{"formula": "ZrO2(-111) (monoclinic, fluorinated surface, 18.0 F/nm²)", "case": "reaction Zr(OiPr)* + F* + iPrOH(g) → Zr(OiPr)2* + HF(g) at a top Zr atom (originally bonded to 6 F; already out on the surface, 6.4 Å from its lattice site), on a reconstructed surface, cell area 1.33 nm²", "xc": "RPBE//r²SCAN+rVV10", "remark": "not checked against measurements; includes a rearrangement of the surface; the last uptake includes an O atom's return to its site; the surface has many rebuilt forms, and lower ones may exist; the surface is metastable, as it has a lower form", "reaction energy for uptake of the ligand [eV]": -0.39}